HSE06 run on V_O + 2 H near the a-Al2O3/a-InGaZn4O7 interface, at a depth of 0.2 Å in amorphous InGaZn4O7 from interface 2 (remark: one site in one model; the passivant doesn't stay bonded at the defect; includes a wider rearrangement of the stack; this method missed its lab check) finished: defect level (+4/+2) above E_V of a-InGaZn4O7 = 2.27 eV